Computed values

Compound & System & Method & Remark & Electronic energy of the singlet relative to the triplet [eV] \\
\hline
gaseous TiF2(NMe2)⁻ & triplet, anion of: (dimethylamido)difluorotitanium & B2GP-PLYP-D3(BJ)//ωB97X-D3(BJ) & a ground state's spin is unsure & 0.05 \\